First-principles data

Task: estimate the hybrid DFT (HSE06) result for CrMn<sub>2</sub>Co (#225) (remark: doubtful: it includes the strain energy of another functional's geometry).
Answer: formation energy -0.2 eV atom⁻¹

Task: estimate the DFT-PBEsol result for cubic perovskite CaCrO<sub>3</sub> (remark: not the ground state).
Answer: formation energy -2.4 eV atom⁻¹

Task: estimate the hybrid DFT (HSE06) result for HgRhF6 (R-3).
Answer: formation energy -1.6 eV atom⁻¹

Task: estimate the DFT (r2SCAN) result for NiPbBr<sub>6</sub> (#148).
Answer: formation energy -0.6 eV atom⁻¹

Q: What does DFT (LDA) give for Ce<sub>2</sub>Pt<sub>4</sub>ZnSn<sub>3</sub> (#115) (remark: doubtful: it includes the strain energy of another functional's geometry)?
A: The formation energy is -0.7 eV atom⁻¹.

When HgF (I4/mmm) is measured, the formation enthalpy is -246.2 kJ/mol (298 K).
Q: What does RPA@r2SCAN give for HgF (#186)?
A: The formation energy is -0.8 eV atom⁻¹.

Task: estimate the DFT-PBEsol result for Zr6SiP2 (P-62m).
Answer: formation energy -1.0 eV atom⁻¹

Task: estimate the PET-OMAD-S (machine-learned potential) result for Cd6SSe3Te2 (P3m1).
Answer: formation energy -0.4 eV atom⁻¹

Task: estimate the vdW-DF-C09 result for SrCuAs (#194).
Answer: formation energy -0.8 eV atom⁻¹

Task: estimate the DFT (r2SCAN) result for BaAg<sub>2</sub>PbSi (#107).
Answer: formation energy -0.3 eV atom⁻¹

In experiments on AgSbS2 (phase not stated), the formation enthalpy is -103 kJ/mol (298 K, EMF).
Task: estimate the DFT-PBEsol result for monoclinic AgSbS<sub>2</sub> (#15) (Cc input geometry).
Answer: formation energy -0.2 eV atom⁻¹

Q: What does MS-B86bl give for Al4As3Sb (R3m) (remark: doubtful: it includes the strain energy of another functional's geometry)?
A: The formation energy is -0.4 eV atom⁻¹.

Q: What does DFT (r2SCAN) give for LuCu6O8 (Fm-3m)?
A: The formation energy is -1.2 eV atom⁻¹.

Task: estimate the SCAN result for CsAlTe<sub>2</sub> (#15).
Answer: formation energy -1.0 eV atom⁻¹

Q: What does PET-MAD-S 1.6 (machine-learned potential) give for Zr4MoGe3 (I4/mcm)?
A: The formation energy is -0.8 eV atom⁻¹.

Q: What does PET-MAD-S 1.6 (machine-learned potential) give for In<sub>6</sub>Ag<sub>2</sub>Ga (#164)?
A: The formation energy is 0.0 eV atom⁻¹.

Task: estimate the r2SCAN+D3(BJ) result for CsAgC<sub>2</sub> (#131).
Answer: formation energy 0.3 eV atom⁻¹

Task: estimate the hybrid DFT (HSE06) result for CuAlTe<sub>2</sub> (#84).
Answer: formation energy -0.4 eV atom⁻¹

Q: What does DFT-PBEsol give for Y<sub>2</sub>Pt<sub>3</sub>PdCd<sub>2</sub> (#156)?
A: The formation energy is -0.8 eV atom⁻¹.

Task: estimate the r2SCAN+D3(BJ) result for C<sub>2</sub>N<sub>2</sub>Te<sub>3</sub> (#62).
Answer: formation energy 0.5 eV atom⁻¹

Q: What does DFT (LDA) give for K<sub>2</sub>SrNb<sub>2</sub>O<sub>7</sub> (#139) (remark: doubtful: it includes the strain energy of another functional's geometry)?
A: The formation energy is -3.0 eV atom⁻¹.

Q: What does DFT-PBEsol give for AgSi<sub>2</sub>AsP<sub>2</sub> (#9)?
A: The formation energy is -0.1 eV atom⁻¹.

Task: estimate the DFT-PBEsol result for Rb4KNaAs2 (P-6m2).
Answer: formation energy -0.3 eV atom⁻¹

Q: What does DFT-PBEsol give for ScB<sub>4</sub>Sb<sub>5</sub> (#82)?
A: The formation energy is 0.4 eV atom⁻¹.